Simulation summary

Compound	Symmetry	Functional	Average volume of rubidium atoms by Bader partitioning [Å3]	Average volume of scandium atoms by Bader partitioning [Å3]	Average volume of gold atoms by Bader partitioning [Å3]	Average volume of antimony atoms by Bader partitioning [Å3]
RbScAu2Sb2	P-3m1	r2SCAN+rVV10	29.5	11.7	27.9	33.4